DFT results

Task: estimate the mBEEF result for a Sb-for-Ge substitution in Pt₃Ge₂Si₂ in P-1 (1 in 10).
Answer: electronic density of states near the Fermi level (within about 0.4 eV) 0.287 states/eV per atom

Q: What does r2SCAN+SOC give for neutral interstitial H in CaLaN₄ in C2 (24-atom cell)?
A: The electronic density of states near the Fermi level (within about 0.4 eV) is 0.429 states/eV per atom.